Calculated properties

## V$_2$Al$_2$PtTe$_7$ (P3m1), temperature: 300
Boltzmann equation in r²SCAN+D4 results
remark: without scattering by spins
Tr(κ$_L$)/3 at 300 K from DFT (r2SCAN) and the Boltzmann transport equation: 12.04 W/(m K)
lattice thermal conductivity along the least conductive direction at 300 K (BTE, r2SCAN): 0.90 W/(m K)
ratio of the largest to the smallest principal lattice thermal conductivity at 300 K in r2SCAN with van der Waals interactions: 19.5

## Mn3Cu2As3 (I4/mmm)
DFT-r2SCAN results
computed E$_{gap}$: 0.0 eV

## KSbSe$_2$ (C2/c)
DFT-r2SCAN results
density: 3.95 g/cm3
energy above the convex hull of competing phases: -22 meV atom⁻¹
atomization energy per atom: 2.94 eV atom⁻¹

## SeO$_2$ (P2$_1$2$_1$2$_1$)
DFT-HSE06 results
computed direct band gap: 4.82 eV
computed band-gap energy (incl. SOC): 4.74 eV

## CuBe2GaTe4 (I-42m)
DFT-r2SCAN results
magnetic moment: 0.0 μ_B/atom

## stannite CdCu$_2$SiTe$_4$ (I-42m), temperature: 600, bands: hse06, carriers: holes, doping: 19
strained cells' stresses (r²SCAN) results
longitudinal modulus C$_L$ as entered in AMSET: 89 GPa

## Li$_6$B$_7$C$_5$ (P-62m)
DFT-PBEsol results
modulus of rigidity (G): 109 GPa
modulus of elasticity: 262 GPa

## Mo4O11F (Pc), gap: HSE06, wavelength: 281, period: 113, width: 34, height: 170
r²SCAN+U with the gap of HSE06, with independent particles results
film RI at 281 nm: 2.88
imaginary part of the film's refractive index at 281 nm: 1.34

## Al$_3$Cu$_2$ (P-3m1)
DFT-r2SCAN results
density: 4.75 g/cm3
atomization energy per atom: 3.91 eV atom⁻¹
D(E$_F$): 0.192 per eV per atom

## As$_2$S$_3$ (P6$_3$), temperature: 600, bands: hse06, carriers: electrons, doping: 21
AMSET (r²SCAN's bands fitted to HSE06's, with spin-orbit coupling) results
1/τ$_{POP}$ (electrons, pure crystal, 600 K): 128.8 per ps
Seebeck coefficient at 600 K and an electron concentration of 10²¹ cm⁻³ (AMSET): -159 μV K⁻¹

## Hf$_2$B$_2$N (R-3m)
r²SCAN, harmonic results
lowest Γ-point optical phonon frequency (r2SCAN, negative if imaginary): 135 cm⁻¹
max. phonon frequency at q = 0 (r2SCAN, without NAC): 803 cm⁻¹
lowest r2SCAN vibrational frequency among modes that double the unit cell (negative for an imaginary mode): 86 cm⁻¹
r2SCAN imaginary soft-mode frequency (most negative value, 0 if none): 0 cm⁻¹
max. phonon freq. (r2SCAN): 803 cm⁻¹
mode-averaged phonon frequency ω$_{avg}$ from the r2SCAN meta-GGA: 413 cm⁻¹

## CuNdSb$_2$ (P4/nmm), (112) surface
DFT-r2SCAN results
WF: 4.3 eV

## Zn2Sn3O8 (C2/m)
DFT-r2SCAN results
bulk elastic modulus: 138 GPa

## Ag₂BeGeO₄ (No. 82)
DFT-r2SCAN results
magnetic moment: 0.0 μ_B/atom

## WCu$_2$Te$_4$ (I-42m)
DFT-r2SCAN results
magnetic moment: 0.0 μ_B/atom

## CrScS$_3$ (P6$_3$22)
DFT-HSE06 results
computed direct band gap: 2.01 eV
density: 3.35 g/cm3
energy above the convex hull of competing phases: 72 meV atom⁻¹

## HfO$_2$ (Pnma)
r²SCAN0 results
magnetic moment: 0.0 μ_B/atom

## Bi$_3$Ga$_4$Sb (I-42m)
DFT-r2SCAN results
bulk elastic modulus: 45 GPa

## Mg3GeTe (R3m), carriers: holes, per-atom: 0.1
DFT-r2SCAN results
superconducting T$_c$ at 0.1 holes/atom (r2SCAN): 0.0 K
anisotropic T$_c$ at a doping of 0.1 holes per atom (r2SCAN): 0.0 K
EPC constant λ at a p-type doping level of 0.1 holes/atom (r2SCAN): 0.30
ω$_{log}$ (r2SCAN, 0.1 holes/atom): 13.7 meV

## AuAsTe (C2/c), temperature: 300
Boltzmann equation in r²SCAN+rVV10 results
Tr(κ$_L$)/3 at 300 K from DFT (r2SCAN) and the Boltzmann transport equation: 3.78 W/(m K)
lattice thermal conductivity along the least conductive direction at 300 K (BTE, r2SCAN): 1.95 W/(m K)
ratio of κ$_L$ in the most conductive direction to that in the least conductive at 300 K (Boltzmann transport, r²SCAN): 2.61
average frequency-normalised phonon linewidth at 300 K (Boltzmann transport, r2SCAN): 0.85 %
off-diagonal fraction κ$_{OD}$/κ$_L$ at 300 K (BTE, r2SCAN): 1.60 %

## RbSnH3 (R3m)
r²SCAN+rVV10 results
enthalpy of formation: -0.1 eV atom⁻¹

## Mo$_3$Ta$_3$N$_4$ (Amm2)
DFT-PBEsol results
density: 12.93 g/cm3
energy above the convex hull of competing phases: 48 meV atom⁻¹
D(E$_F$): 0.31 per eV per atom

## Hg$_4$ThRa$_3$ (P4/mmm)
anisotropic Eliashberg theory in PBEsol results
superconducting critical temperature T$_c$ (anisotropic Migdal–Eliashberg): 0.4 K

## Cu3NiO4 (C2/m)
r²SCAN+U results
modulus of rigidity (G): 34 GPa
modulus of elasticity: 95 GPa

## YLuO$_3$ (P6$_3$cm), (11-20) surface
DFT-r2SCAN results
ionisation energy: 5.3 eV

## PbTlF$_3$ (Pnma)
r²SCAN+rVV10 results
bulk elastic modulus: 44 GPa

## VK$_3$O$_4$ (P2$_1$3)
r²SCAN+rVV10 results
magnetic moment: 0.0 μ_B/atom

## ordered Mg$_{0.5}$Zn$_{0.5}$In$_2$GeN$_4$ (P-4)
r²SCANh results
static ε$_r$: 11

## MnF$_2$ (Pnma)
r²SCAN+U results
maximum atomic magnetic moment μ$_{max}$: 4.28 Bohr magnetons
magnetization: 0.00 T
E(lowest non-FM order) − E(FM): -12 meV per magnetic atom
observed: MnF2 (rutile, P42/mnm): ordered moment 5 μB (for Mn)

## Al$_2$GaSb$_3$ (Cc)
phonons at Γ and the response to a field (r²SCAN+rVV10) results
ε$_{static}$ as supplied to AMSET: 12.7
effective polar optical phonon energy: 34 meV

## NiFeTi$_2$Sb$_2$ (I-42d)
LAK results
computed direct band gap: 0.36 eV

## AuCu$_3$H (Pm-3m)
DFT-r2SCAN results
spin polarization of the current (negative for minority spin): 0.00 %
minimum plasma energy ħω_p over all directions: 6.83 eV
largest plasma energy ħω_p along any direction: 6.83 eV
resistivity–MFP product: 9.8 10⁻¹⁶ Ω m²
resistivity × electron MFP, best axis: 9.8 10⁻¹⁶ Ω m²
ρ$_{0λ}$ along the worst transport axis: 9.8 10⁻¹⁶ Ω m²